DFT results

According to DFT (r2SCAN), Mg2Pd2In in P4/mbm has a mean Bader basin volume V_Bader of Mg of 5.9 Å3, a mean Bader basin volume V_Bader of Pd of 26.9 Å3 and a mean Bader basin volume V_Bader of In of 23.5 Å3.